## ZnMgO2 (Pmn21), -3% axial strain in the [010] direction
revPBE+D3 results
energy relative to the unstrained cell: 2.939 meV/atom
uniaxial stress, positive in tension: -2.485 GPa

## GaIn2N3 (Cm), -2.4% axial strain in the [001] direction
PBE results
energy relative to the unstrained cell: 4.124 meV/atom
uniaxial stress, positive in tension: -3.724 GPa

## In3NP2 (Pm), (001) in-plane biaxial strain of -2.4%
PBEsol results
energy relative to the unstrained cell: 13.01 meV/atom
mean in-plane stress, positive in tension: -4.029 GPa

## beta-quartz silica, biaxially strained by +2.4% in the (10-10) plane, cell otherwise fixed
PET-OMat-S (machine-learned potential) results
energy relative to the unstrained cell: 15.30 meV/atom
mean in-plane stress, positive in tension: 7.019 GPa